First-principles data

1. a-HfO2 (6.7 OH/nm²), reaction O-H* + HfCp(NMe2)3 → O-Hf(C5H5)(NMe2)2* + HNMe2 (HfCp(NMe2)3 = (cyclopentadienyl)tris(dimethylamido)hafnium) at a full inhibitor layer of trimethoxy(propyl)silane (bound by Si(nPr)(OMe)3 + H* → SiC5H13O2* + CH4O; 2.5 per nm²), less one molecule per cell,, 1.19 nm² cell: optB88-vdW//r2SCAN+rVV10 (remark: not checked against measurements; one patch of a glass that a learned potential made) transition-state energy relative to the separated reactants 0.18 eV, reaction barrier from the adsorbed state 1.51 eV, transition-state energy difference between the inhibited and uninhibited surfaces (inhibited − uninhibited, each at its best site) 1.91 eV, energy change of reaction from isolated reactants to adsorbed products -0.61 eV, E(separated products) − E(separated reactants) -0.58 eV
2. amorphous Al2O3 with 7.2 OH per nm², reaction Mo(CO)6 → Mo(CO)5* + CO at a full inhibitor layer of ethanol (bound by EtOH + OH* → C2H5O* + H2O; 5.4 per nm²), less one molecule per cell,, 1.11 nm² cell: HSE06-D3(BJ)//r2SCAN+rVV10 (remark: not checked against measurements; an unconfirmed saddle; one patch of a glass that a learned potential made; the slab has a lower form) transition-state energy relative to the separated reactants 2.60 eV, reaction barrier from the adsorbed state 3.40 eV
3. 2×1-reconstructed Si(100) with both atoms of each dimer terminated by one H apiece, reaction Si-H* + Ru(EtCp)2 → Si-Ru(EtCp)* + EtCpH (Ru(EtCp)2 = bis(ethylcyclopentadienyl)ruthenium) at a full inhibitor layer of butylphosphonic acid (bound by BuPO3H2 + H* → PC4H10O3* + H2; 5.1 per nm²), less one molecule per cell,, 1.18 nm² cell: r2SCAN+rVV10 (remark: not checked against measurements; a structure isn't fully relaxed; a surface atom is drawn up, over an unknown barrier; from a constrained structure, not a true saddle; its electronic state is in doubt; other bonds change too) transition-state energy relative to the separated reactants 6.10 eV, reaction barrier from the adsorbed state 6.86 eV
4. a-Si3N4 surface bearing 4.3 NH2 groups and 4.3 NH groups per nm², reaction N-H* + Hf(MeCp)2Me2 → N-Hf(MeCp)2Me* + CH4 (Hf(MeCp)2Me2 = dimethylbis(methylcyclopentadienyl)hafnium) at a full inhibitor layer of acetylacetone (enol) (bound by Hacac + NH2* → C5H7O2* + NH3; 3.4 per nm²), 1.16 nm² cell: rev-vdW-DF2//r2SCAN+rVV10 (remark: not checked against measurements; from a constrained structure, not a true saddle; its edge-sharing tetrahedra may be unusually reactive; one patch of a glass that a learned potential made; the slab has a lower form) transition-state energy relative to the separated reactants 7.88 eV, reaction barrier from the adsorbed state 8.57 eV, transition-state energy difference between the inhibited and uninhibited surfaces (inhibited − uninhibited, each at its best site) 7.65 eV
5. clean (110) facet of W, reaction Hf(NEtMe)4 → Hf(NEtMe)3* + NEtMe* (Hf(NEtMe)4 = tetrakis(ethylmethylamido)hafnium) at a full inhibitor layer of 3-hexyne (bound by hexyne → C6H9* + ½ H2; 3.4 per nm²), less one molecule per cell,, 1.48 nm² cell: r2SCAN+rVV10 (remark: not checked against measurements; from a constrained structure, not a true saddle) transition-state energy relative to the separated reactants 3.68 eV, reaction barrier from the adsorbed state 4.68 eV, transition-state energy difference between the inhibited and uninhibited surfaces (inhibited − uninhibited, each at its best site) 6.95 eV
6. amorphous Ta2O5 with 4.7 OH per nm², reaction O-H* + MoCl5 → O-MoCl4* + HCl at a full inhibitor layer of butanethiol (bound by BuSH + OH* → C4H9S* + H2O; 3.1 per nm²), 1.27 nm² cell: optB88-vdW//r2SCAN+rVV10 (remark: not checked against measurements; from a constrained structure, not a true saddle; one patch of a glass that a learned potential made; other bonds change too; the reference layer relaxed to a lower form; the slab has a lower form) transition-state energy relative to the separated reactants -0.19 eV, transition-state energy difference between the inhibited and uninhibited surfaces (inhibited − uninhibited, each at its best site) 1.92 eV
7. a-SiO2 (4.1 OH/nm²), reaction O-H* + Ru(EtCp)2 → O-Ru(EtCp)* + EtCpH (Ru(EtCp)2 = bis(ethylcyclopentadienyl)ruthenium) at a full inhibitor layer of HCOOH (bound by HCOOH + OH* → CHO2* + H2O; 4.1 per nm²), less one molecule per cell,, 1.45 nm² cell: r2SCAN+rVV10 (remark: not checked against measurements; from a constrained structure, not a true saddle; one patch of a glass that a learned potential made; the slab has a lower form) transition-state energy relative to the separated reactants 1.99 eV, reaction barrier from the adsorbed state 2.87 eV
8. clean (0001) facet of Ru, reaction [C4H9S]* + AlCl3 → Cl* + [C4H9S]AlCl2 at a full inhibitor layer of butanethiol (bound by BuSH → C4H9S* + ½ H2; 5.7 per nm²), 1.57 nm² cell: rev-vdW-DF2//r2SCAN+rVV10 (remark: not checked against measurements; the top may be a constrained point on the way into the layer) transition-state energy relative to the separated reactants 1.75 eV
9. clean C54-TiSi2(001), reaction Hf(NMe2)4 → C8H23HfN4* + H* (by C-H scission; Hf(NMe2)4 = tetrakis(dimethylamido)hafnium) at a full inhibitor layer of aniline (bound by aniline → C6H6N* + H*; 4.5 per nm²), less one molecule per cell,, 1.57 nm² cell: optB88-vdW//r2SCAN+rVV10 (remark: not checked against measurements; other bonds change too; the inhibitors move aside, over an unknown barrier; the slab has a lower form) transition-state energy relative to the separated reactants 0.94 eV, reaction barrier from the adsorbed state 2.14 eV, transition-state energy difference between the inhibited and uninhibited surfaces (inhibited − uninhibited, each at its best site) 3.24 eV, energy change of reaction from isolated reactants to adsorbed products 0.40 eV
10. clean TiN(100) surface, reaction MoCl5 → MoCl4* + Cl* at a full inhibitor layer of thiophene (bound by thiophene → C4H3S* + ½ H2; 3.9 per nm²), less one molecule per cell,, 1.78 nm² cell: optB88-vdW//r2SCAN+rVV10 (remark: not checked against measurements; its electronic state is in doubt) transition-state energy relative to the separated reactants -3.20 eV, transition-state energy difference between the inhibited and uninhibited surfaces (inhibited − uninhibited, each at its best site) 1.87 eV, energy change of reaction from isolated reactants to adsorbed products -3.80 eV
11. silicon-rich hydrogenated amorphous silicon nitride (SiN:H) with 13% H (modelled as Si52N56H16), reaction Si-H + H2O → Si-OH + H2 of one molecule with one Si-H bond, at one 1.49 Å bond picked for a low transition state, with the attacked Si bonded to 1 H, 2 N and 1 Si, and the leaving H to 1 Si: r2SCAN on r2SCAN+rVV10 geometries (remark: barely checked against measurements; the glass is a bond-switching model; probably about 0.2 eV too low, to judge by coupled cluster on molecules) ETS (vs. free gas + empty glass) 0.87 eV, ΔE‡ relative to the molecule's lowest minimum beside the bond 0.66 eV
12. a-SiOCN (11 at.% H, Si40O40N18C10H14 supercell), reaction Si-C + H2O → Si-OH + H-C of one molecule with one Si-C bond, at one 1.88 Å bond picked as typical, with the attacked Si bonded to 2 O, 1 N and 1 C, and the leaving C to 4 Si at angles of 105°, 111° and 122° to the bond: r2SCAN on r2SCAN+rVV10 geometries (remark: barely checked against measurements; the glass is a bond-switching model; probably about 0.2 eV too low, to judge by coupled cluster on molecules) ETS (vs. free gas + empty glass) 1.76 eV, ΔE‡ relative to the molecule's lowest minimum beside the bond 1.98 eV
13. a-SiBCN (8 at.% H, Si28B24N54C8H10 supercell), reaction Si-C + H2 → Si-H + H-C of one molecule with one Si-C bond, at one 1.96 Å bond picked as typical, with the attacked Si bonded to 3 N and 1 C, and the leaving C to 1 B and 3 Si at angles of 80°, 108° and 134° to the bond: rev-vdW-DF2 on r2SCAN+rVV10 geometries (remark: barely checked against measurements; the glass is a bond-switching model; other bonds change too; this glass's gap and easiest reactions may be those of defects; probably about 0.2 eV too low, to judge by coupled cluster on molecules) ETS (vs. free gas + empty glass) 2.71 eV, ΔE‡ relative to the molecule's lowest minimum beside the bond 0.18 eV
14. hydrogenated amorphous silicon carbonitride (a-SiCN:H, 39 at.% H, Si36N22C28H54 cell), reaction Si-H + NH3 → Si-NH2 + H2 of one molecule with one Si-H bond, at one 1.49 Å bond picked for a low product, with the attacked Si bonded to 1 H, 2 N and 1 C, and the leaving H to 1 Si: r2SCAN+rVV10 (remark: barely checked against measurements; the glass is a bond-switching model; other bonds change too; probably about 0.2 eV too low, to judge by coupled cluster on molecules) ETS (vs. free gas + empty glass) 1.14 eV, ΔE‡ relative to the molecule's lowest minimum beside the bond 1.47 eV
15. clean (110) facet of Mo, reaction Hf(NMe2)4 → C8H23HfN4* + H* (by C-H scission; Hf(NMe2)4 = tetrakis(dimethylamido)hafnium) at a full inhibitor layer of ethanol (bound by EtOH → C2H5O* + ½ H2; 5.9 per nm²), 1.54 nm² cell: rev-vdW-DF2//r2SCAN+rVV10 (remark: not checked against measurements; an unconfirmed saddle) transition-state energy relative to the separated reactants 1.27 eV, reaction barrier from the adsorbed state 1.83 eV, transition-state energy difference between the inhibited and uninhibited surfaces (inhibited − uninhibited, each at its best site) 4.09 eV
16. m-ZrO2(-111) hydroxylated with 4.5 bridging OH nm⁻², reaction O-H* + Ru(tmm)(CO)3 → O-Ru(CO)3(tmm·H)* (Ru(tmm)(CO)3 = tricarbonyl(trimethylenemethane)ruthenium) at a full inhibitor layer of butanethiol (bound by BuSH + OH* → C4H9S* + H2O; 3.0 per nm²), 1.33 nm² cell: r2SCAN+rVV10 (remark: not checked against measurements) transition-state energy relative to the separated reactants 0.59 eV, reaction barrier from the adsorbed state 1.42 eV, transition-state energy difference between the inhibited and uninhibited surfaces (inhibited − uninhibited, each at its best site) 0.36 eV
17. low-k organosilicate glass (SiCOH) with a 1:1 CH3:Si ratio (Si22C22O33H66 supercell), reaction Si-CH3 + H2O → Si-OH + CH4 of one molecule with one Si-CH3 bond, lowest found in a search over such bonds: rev-vdW-DF2 on r2SCAN+rVV10 geometries (remark: barely checked against measurements; the glass is a bond-switching model; probably about 0.2 eV too low, to judge by coupled cluster on molecules) ETS (vs. free gas + empty glass) 1.46 eV
18. vitreous Hf2Si2O5N2, reaction Si-N + HF → Si-F + H-N of one molecule with one Si-N bond, at one 1.7 Å bond picked as typical, with the attacked Si bonded to 2 O and 2 N, and the leaving N to 3 Si at angles of 122° and 123° to the bond: rev-vdW-DF2 on r2SCAN+rVV10 geometries (remark: barely checked against measurements; a learned potential made the glass; probably about 0.2 eV too low, to judge by coupled cluster on molecules; the search is unsure in glasses with a metal; the attacked bond doesn't fully break; a higher saddle may lie on the way) ETS (vs. free gas + empty glass) 0.98 eV
19. borophosphosilicate glass (Si28B6P4O75, B:P:Si = 3:2:14), reaction B-O + NH3 → B-NH2 + H-O of one molecule with one B-O bond, mean over 3 typical bonds: r2SCAN+rVV10 (remark: barely checked against measurements; the glass is a bond-switching model; probably about 0.2 eV too low, to judge by coupled cluster on molecules) ETS (vs. free gas + empty glass) 0.95 eV
20. amorphous WO3 surface bearing 4.1 OH groups per square nanometer, a model of the native oxide on W metal, reaction C2H3O2* + H2O → AcOH + OH* at a full inhibitor layer of acetic acid (bound by AcOH + OH* → C2H3O2* + H2O; 3.4 per nm²), 1.46 nm² cell: HSE06-D3(BJ)//r2SCAN+rVV10 (remark: r2SCAN+rVV10 missed its lab check on layers' densities and losses; a higher saddle may lie on the way; one patch of a glass that a learned potential made) transition-state energy relative to the separated reactants 0.95 eV
21. organosilicate glass (SiCOH) with two methyl groups to three Si (modelled as Si27C18O45H54), reaction Si-O + H2S → Si-SH + H-O of one molecule with one Si-O bond, at one 1.63 Å bond picked as typical, with the attacked Si bonded to 3 O and 1 C, and the leaving O to 2 Si at an angle of 148° to the bond: PBE0-D3(BJ) on r2SCAN+rVV10 geometries (remark: barely checked against measurements; the glass is a bond-switching model; probably about 0.2 eV too low, to judge by coupled cluster on molecules) ETS (vs. free gas + empty glass) 2.01 eV, ΔE‡ relative to the molecule's lowest minimum beside the bond 2.05 eV
22. H12Si108 model of a-Si:H with 10% H, reaction Si-Si + H2 → Si-H + H-Si of one molecule with one Si-Si bond, at one 2.36 Å bond picked as typical, with the attacked Si bonded to 4 Si, and the leaving Si to 4 Si at angles of 88°, 102° and 111° to the bond: r2SCAN on r2SCAN+rVV10 geometries (remark: barely checked against measurements; a learned potential made the glass; other bonds change too; some cells of the glass have a lower form; probably about 0.2 eV too low, to judge by coupled cluster on molecules) ETS (vs. free gas + empty glass) 2.10 eV
23. bare Cu(111), reaction HfCp(NMe2)3 → C11H22HfN3* + H* (by C-H scission; HfCp(NMe2)3 = (cyclopentadienyl)tris(dimethylamido)hafnium) at a full inhibitor layer of 1,2,4-triazole (bound by triazole → C2H2N3* + ½ H2; 5.4 per nm²), 1.48 nm² cell: optB88-vdW//r2SCAN+rVV10 (remark: not checked against measurements; an unconfirmed saddle; the inhibitors move aside, over an unknown barrier) transition-state energy relative to the separated reactants -0.15 eV, reaction barrier from the adsorbed state 1.41 eV, transition-state energy difference between the inhibited and uninhibited surfaces (inhibited − uninhibited, each at its best site) 0.38 eV
24. vitreous Al3O3N, reaction Al-O + H2O → Al-OH + H-O of one molecule with one Al-O bond, mean over 2 typical bonds: r2SCAN on r2SCAN+rVV10 geometries (remark: barely checked against measurements; a learned potential made the glass; probably about 0.2 eV too low, to judge by coupled cluster on molecules; the search is unsure in glasses with a metal; many such bonds gave no path; the molecule may have easier ways to react; at some sites the attacked bond doesn't fully break; at some sites it includes a lasting rearrangement of the glass) ETS (vs. free gas + empty glass) 1.82 eV